Computed values

When SiMe3Cl adsorbed on fluorinated wurtzite ZnO(10-10), with 11.9 F per nm² (adsorbed without dissociation, 0.75/nm²) is calculated with r2SCAN+rVV10 (remark: the surface is metastable, as it has a lower form; at best metastable, as a reacted form is lower in r2SCAN+rVV10; a bond of the surface opens), the surface deformation energy is 0.60 eV, the adsorbate preparation energy is 0.09 eV, the interaction energy (E<sub>int</sub>) of the distorted fragments, adsorbate and surface is -1.44 eV and the nonlocal dispersion component of E<sub>ads</sub> is -0.28 eV.
We ran r2SCAN+rVV10 on AlEt3 adsorbed on bare Si0.5Ge0.5(100), with buckled dimers (p(2×2)) (adsorbed without dissociation, 0.82/nm²) (remark: one random arrangement of the alloy; at best metastable, as a reacted form is lower in r2SCAN+rVV10) and found that its surface deformation energy is 0.16 eV, its adsorbate preparation energy is 0.54 eV, its interaction energy (E<sub>int</sub>) of the distorted fragments, adsorbate and surface is -2.07 eV and its nonlocal dispersion component of E<sub>ads</sub> is -0.49 eV.
When PH<sub>3</sub> adsorbed on H-terminated Si(111), with one H on each top Si atom (adsorbed without dissociation, 0.87/nm²) is calculated with r2SCAN+rVV10, the surface deformation energy is 0.00 eV, the adsorbate preparation energy is 0.00 eV, the interaction energy (E<sub>int</sub>) of the distorted fragments, adsorbate and surface is -0.12 eV, the nonlocal dispersion component of E<sub>ads</sub> is -0.09 eV, the change in zero-point energy upon adsorption is 0.03 eV and the ω<sub>max</sub> of the adsorbate (harmonic) is 2399 cm-1.
We ran r2SCAN+rVV10 on atomic H adsorbed on GaN(0001), with H on three in four of the top Ga atoms (coverage 0.95 per nm²) (remark: the slab has an unscreened polarization field; at best metastable, as a reacted form is lower in r2SCAN+rVV10; a bond of the surface opens) and found that its surface deformation energy is 2.55 eV, its interaction energy (E<sub>int</sub>) of the distorted fragments, adsorbate and surface is -3.59 eV, its nonlocal dispersion component of E<sub>ads</sub> is 0.01 eV, its change in zero-point energy upon adsorption is 0.32 eV and its ω<sub>max</sub> of the adsorbate (harmonic) is 3265 cm-1.
We ran r2SCAN+rVV10 on SiH4 adsorbed on amorphous SiO2 with 4.1 Si-CH3 per nm² (coverage 0.69 per nm², intact) (remark: one small patch, and a learned potential made the glass) and found that its surface deformation energy is 0.00 eV, its adsorbate preparation energy is 0.00 eV, its interaction energy (E<sub>int</sub>) of the distorted fragments, adsorbate and surface is -0.28 eV, its nonlocal dispersion component of E<sub>ads</sub> is -0.20 eV, its change in zero-point energy upon adsorption is 0.04 eV and its ω<sub>max</sub> of the adsorbate (harmonic) is 2254 cm-1.
We ran r2SCAN+rVV10 on thiophene adsorbed on bare W(110) (adsorbed without dissociation, 0.88/nm²) (remark: at best metastable, as a reacted form is lower in r2SCAN+rVV10) and found that its surface deformation energy is 0.31 eV, its adsorbate preparation energy is 2.34 eV, its interaction energy (E<sub>int</sub>) of the distorted fragments, adsorbate and surface is -5.72 eV and its nonlocal dispersion component of E<sub>ads</sub> is -0.62 eV.
When atomic N adsorbed on hydroxylated monoclinic ZrO<sub>2</sub>(-111) (bridging OH: 4.5 nm⁻²) (θ = 0.75 nm⁻²) is calculated with r2SCAN+rVV10, the surface deformation energy is 0.81 eV, the interaction energy (E<sub>int</sub>) of the distorted fragments, adsorbate and surface is -2.39 eV, the nonlocal dispersion component of E<sub>ads</sub> is -0.13 eV, the change in zero-point energy upon adsorption is 0.08 eV and the ω<sub>max</sub> of the adsorbate (harmonic) is 957 cm-1.
When adsorbed HfCl<sub>4</sub> on 4H-SiC(0001):H with every surface Si site bearing one H (adsorbed without dissociation, 1.02/nm²) is calculated with r2SCAN+rVV10, the surface deformation energy is 0.00 eV, the adsorbate preparation energy is 0.00 eV, the interaction energy (E<sub>int</sub>) of the distorted fragments, adsorbate and surface is -0.32 eV, the nonlocal dispersion component of E<sub>ads</sub> is -0.27 eV, the change in zero-point energy upon adsorption is 0.01 eV and the ω<sub>max</sub> of the adsorbate (harmonic) is 399 cm-1.
We ran r2SCAN+rVV10 on AlMe2Cl adsorbed on bare β-Ga2O3(010) (adsorbed without dissociation, 0.73/nm²) (remark: the surface is metastable, as it has a lower form; at best metastable, as a reacted form is lower in r2SCAN+rVV10) and found that its surface deformation energy is 1.86 eV, its adsorbate preparation energy is 3.33 eV, its interaction energy (E<sub>int</sub>) of the distorted fragments, adsorbate and surface is -8.34 eV and its nonlocal dispersion component of E<sub>ads</sub> is -0.44 eV.
When CH<sub>4</sub> on anatase TiO<sub>2</sub>(101) fluorinated to 5.2 nm⁻² terminal F plus 5.2 nm⁻² bridging F (adsorbed without dissociation, 0.86/nm²) is calculated with r2SCAN+rVV10, the surface deformation energy is 0.00 eV, the adsorbate preparation energy is 0.00 eV, the interaction energy (E<sub>int</sub>) of the distorted fragments, adsorbate and surface is -0.13 eV, the nonlocal dispersion component of E<sub>ads</sub> is -0.10 eV, the change in zero-point energy upon adsorption is 0.02 eV and the ω<sub>max</sub> of the adsorbate (harmonic) is 3153 cm-1.
When MoCl<sub>5</sub>/a-Al<sub>2</sub>O<sub>3</sub> with 7.2 surface OH groups per nm² (adsorbed without dissociation, 0.90/nm²) is calculated with r2SCAN+rVV10 (remark: one small patch, and a learned potential made the glass; the surface is metastable, as it has a lower form), the surface deformation energy is 0.39 eV, the adsorbate preparation energy is 0.54 eV, the interaction energy (E<sub>int</sub>) of the distorted fragments, adsorbate and surface is -2.89 eV, the nonlocal dispersion component of E<sub>ads</sub> is -0.49 eV, the change in zero-point energy upon adsorption is 0.02 eV and the ω<sub>max</sub> of the adsorbate (harmonic) is 419 cm-1.
We ran r2SCAN+rVV10 on Pt(MeCp)Me3 adsorbed on TiN(111), with a full layer of NH in the places of the next N (adsorbed without dissociation, 1.08/nm²) (remark: an idealized termination) and found that its surface deformation energy is 0.03 eV, its adsorbate preparation energy is 0.00 eV, its interaction energy (E<sub>int</sub>) of the distorted fragments, adsorbate and surface is -0.73 eV and its nonlocal dispersion component of E<sub>ads</sub> is -0.56 eV.
We ran r2SCAN+rVV10 on HBr adsorbed on freestanding monolayer h-BN (adsorbed without dissociation, 0.74/nm²) and found that its surface deformation energy is 0.01 eV, its adsorbate preparation energy is 0.00 eV, its interaction energy (E<sub>int</sub>) of the distorted fragments, adsorbate and surface is -0.21 eV, its nonlocal dispersion component of E<sub>ads</sub> is -0.09 eV, its change in zero-point energy upon adsorption is 0.03 eV and its ω<sub>max</sub> of the adsorbate (harmonic) is 2434 cm-1.
We ran r2SCAN+rVV10 on NH<sub>3</sub> on bare beta-Si<sub>3</sub>N<sub>4</sub>(10-10) (adsorbed without dissociation, 0.76/nm²) and found that its surface deformation energy is 0.40 eV, its adsorbate preparation energy is 0.01 eV, its interaction energy (E<sub>int</sub>) of the distorted fragments, adsorbate and surface is -2.60 eV, its nonlocal dispersion component of E<sub>ads</sub> is -0.12 eV, its change in zero-point energy upon adsorption is 0.15 eV and its ω<sub>max</sub> of the adsorbate (harmonic) is 3517 cm-1.
When SiH2(NHtBu)2 adsorbed on Ge(100)-(2×1), with one Cl on each dimer atom (coverage 0.39 per nm², intact) is calculated with r2SCAN+rVV10, the surface deformation energy is 0.00 eV, the adsorbate preparation energy is 0.01 eV, the interaction energy (E<sub>int</sub>) of the distorted fragments, adsorbate and surface is -0.50 eV and the nonlocal dispersion component of E<sub>ads</sub> is -0.37 eV.
When O<sub>2</sub>/Cu<sub>2</sub>O(111), clean surface (adsorbed without dissociation, 0.81/nm²) is calculated with r2SCAN+rVV10, the surface deformation energy is 0.20 eV, the adsorbate preparation energy is 0.51 eV, the interaction energy (E<sub>int</sub>) of the distorted fragments, adsorbate and surface is -1.60 eV, the nonlocal dispersion component of E<sub>ads</sub> is -0.18 eV, the change in zero-point energy upon adsorption is 0.04 eV and the ω<sub>max</sub> of the adsorbate (harmonic) is 983 cm-1.